formula; space group; case; theory; remark; result
Al1 B6 Bi1 O18 Sr6; No. 148; electrons; HSE06 with spin–orbit coupling; The electrons are so heavy that they may hop rather than move in bands, which the calculation assumes; "Seebeck coefficient at 900 K (doping 1e+18 per cm³) -733 μV/K; Seebeck coefficient at 900 K (doping 1e+19 per cm³) -535 μV/K; Seebeck coefficient at 900 K (doping 1e+20 per cm³) -335 μV/K; Seebeck coefficient at 900 K (doping 1e+21 per cm³) -120 μV/K"
Al1 Ge1 Te3; No. 162; -; r2SCAN+rVV10; -; "rms displacement at 298 K (Al, c) 0.149 Å; rms displacement at 298 K (Al, perpendicular to c) 0.108 Å; rms displacement at 298 K (Ge, c) 0.141 Å; rms displacement at 298 K (Ge, perpendicular to c) 0.095 Å; rms displacement at 298 K (Te, c) 0.132 Å; rms displacement at 298 K (Te, perpendicular to c) 0.103 Å"
Li1 O12 P4 Yb1; No. 15; 300 K; r2SCAN; -; "cubic forces at classical thermal displacements percent of harmonic 13; four phonon percent of heat carrying phonons scattering 12; tunnelling percent of conductivity 17"
Cd1 O6 Sb2; No. 162; electrons; HSE06 with spin–orbit coupling; -; "Seebeck coefficient at 600 K (doping 1e+18 per cm³) -418 μV/K; Seebeck coefficient at 600 K (doping 1e+19 per cm³) -226 μV/K; Seebeck coefficient at 600 K (doping 1e+20 per cm³) -76 μV/K"
Co1 P1 Ti1; No. 62; -; r2SCAN with spin–orbit coupling; The undoped crystal's own electrons and holes change the coefficient by 10 μV/K or more up to 10²¹ per cm³ at 300 K, up to 10²¹ at 600 K and up to 10²¹ at 900 K, and the second set's often at heavier doping and lower temperature too. Those values, of which some even have their sign reversed, hang on the overlap, and on giving electrons and holes the same relaxation time. r2SCAN can close a real gap. HSE06 gives these bands no gap; "undoped Seebeck coefficient (c, 300 K) -32 μV/K; undoped Seebeck coefficient (c, 600 K) -33 μV/K; undoped Seebeck coefficient (c, 900 K) -28 μV/K"
N6 W1 Zr3; No. 36; 600 K; r2SCAN; -; "frequency below which heat is carried (50%) 68 cm-1; frequency below which heat is carried (90%) 227 cm-1"
Ca1 Se3 Sn2; No. 71; electrons; HSE06 with spin–orbit coupling; -; "Seebeck coefficient at 600 K (doping 1e+18 per cm³) -536 μV/K; Seebeck coefficient at 600 K (doping 1e+19 per cm³) -343 μV/K; Seebeck coefficient at 600 K (doping 1e+20 per cm³) -178 μV/K; Seebeck coefficient at 600 K (doping 1e+21 per cm³) -60 μV/K"
Ca1 O3 Se1; No. 62; 300 K; r2SCAN; -; "lattice thermal conductivity (a) 4.5 W/(m K); lattice thermal conductivity (b) 5.3 W/(m K); lattice thermal conductivity (c) 5.0 W/(m K)"